r2SCAN with HSE06's shift run on amorphous Ge30Se61Te9 (remark: a learned potential made the glass) finished: refractive index at 1550 nm = 2.565
r2SCAN with HSE06's shift run on amorphous In₁₈Sb₁₀Te₇₂ (at.%) (remark: a learned potential made the glass) finished: refractive index at 1550 nm = 4.437
r2SCAN with HSE06's shift run on amorphous Ge₄₄As₂₅S₃₁ (at.%) (remark: a learned potential made the glass) finished: refractive index at 1550 nm = 3.973
r2SCAN with HSE06's shift run on amorphous In₁₂Ge₂₃S₆₅ (at.%) (remark: a learned potential made the glass) finished: refractive index at 1550 nm = 2.199
r2SCAN with HSE06's shift run on amorphous Ge₂₉Sb₁₁S₆₀ (at.%) (remark: a learned potential made the glass) finished: refractive index at 1550 nm = 2.456
r2SCAN with HSE06's shift run on amorphous Si₄₈Se₅₂ (at.%) (remark: a learned potential made the glass) finished: refractive index at 1550 nm = 2.438
r2SCAN with HSE06's shift run on amorphous As₃₇Te₂₉Se₃₄ (at.%) (remark: a learned potential made the glass) finished: refractive index at 1550 nm = 3.471
r2SCAN with HSE06's shift run on amorphous Sb17As13Te70 (remark: a learned potential made the glass) finished: refractive index at 1550 nm = 4.948
r2SCAN with HSE06's shift run on amorphous Sb₁₃Te₆₀S₂₇ (at.%) (remark: a learned potential made the glass) finished: refractive index at 1550 nm = 4.271
r2SCAN with HSE06's shift run on amorphous Ge₁₅Se₈₅ (at.%) (remark: a learned potential made the glass) finished: refractive index at 1550 nm = 2.572
r2SCAN with HSE06's shift run on amorphous Sb41Ge5Te54 (remark: a learned potential made the glass) finished: refractive index at 1550 nm = 5.090
r2SCAN with HSE06's shift run on amorphous Ge₃₇Si₂₈Sb₅Se₃₀ (at.%) (remark: a learned potential made the glass) finished: refractive index at 1550 nm = 3.921
r2SCAN with HSE06's shift run on amorphous In₆Se₉₄ (at.%) (remark: a learned potential made the glass) finished: refractive index at 1550 nm = 2.662
r2SCAN with HSE06's shift run on amorphous Sb39Ge27Se34 (remark: a learned potential made the glass) finished: refractive index at 1550 nm = 4.487
r2SCAN with HSE06's shift run on amorphous Ge33Te47Se20 (remark: a learned potential made the glass) finished: refractive index at 1550 nm = 3.666
r2SCAN with HSE06's shift run on amorphous Ge₄₉Sb₁₇Se₃₄ (at.%) (remark: a learned potential made the glass) finished: refractive index at 1550 nm = 4.337
r2SCAN with HSE06's shift run on amorphous Ge23Sb11Se66 (remark: a learned potential made the glass) finished: refractive index at 1550 nm = 2.637
r2SCAN with HSE06's shift run on amorphous Ge₁₄As₁₇Te₁₂Se₅₇ (at.%) (remark: a learned potential made the glass) finished: refractive index at 1550 nm = 2.853
r2SCAN with HSE06's shift run on amorphous Ge₂₀As₄₄Se₃₆ (at.%) (remark: a learned potential made the glass) finished: refractive index at 1550 nm = 3.236
r2SCAN with HSE06's shift run on amorphous In₁₃As₃₉Sb₁₇S₃₁ (at.%) (remark: a learned potential made the glass) finished: refractive index at 1550 nm = 4.027
r2SCAN with HSE06's shift run on amorphous Ga₁₉Ge₂₈Se₅₃ (at.%) (remark: a learned potential made the glass) finished: refractive index at 1550 nm = 3.127
r2SCAN with HSE06's shift run on amorphous Ge₂₇As₁₉Te₅₄ (at.%) (remark: a learned potential made the glass) finished: refractive index at 1550 nm = 4.256
r2SCAN with HSE06's shift run on amorphous Ge₃₇Se₄₂S₂₁ (at.%) (remark: a learned potential made the glass) finished: refractive index at 1550 nm = 2.498
r2SCAN with HSE06's shift run on amorphous Ge47Te53 (remark: a learned potential made the glass) finished: refractive index at 1550 nm = 4.658